We ran SOGGA11 on In3Na3S5Se in P31m, #157 and found that its formation energy is -0.8 eV/atom. We ran r²SCAN-L on Mo3SSe3Te2 in P3m1, #156 (remark: doubtful: it includes the strain energy of another functional's geometry) and found that its formation energy is -0.4 eV/atom. We ran optB88-vdW on SrAgIn2 in R3m and found that its formation energy is -0.3 eV/atom. We ran r²SCAN-L on Ir4LaSr in F-43m, #216 and found that its formation energy is -0.6 eV/atom. We ran DFT-HSE06 on Ba2AuInO4 in P4/mmm (remark: doubtful: it includes the strain energy of another functional's geometry) and found that its formation energy is -1.9 eV/atom. When CaPbSn2Te4 in P2/m, #10 is calculated with mBEEF (remark: doubtful: it includes the strain energy of another functional's geometry), the formation energy is -0.6 eV/atom. When In3VNi2Se6 in P-62m is calculated with DFT-HSE06, the formation energy is -0.2 eV/atom. When CaLaNiRh in Amm2, #38 is calculated with r²SCAN+rVV10 (remark: doubtful: it includes the strain energy of another functional's geometry), the formation energy is -0.4 eV/atom.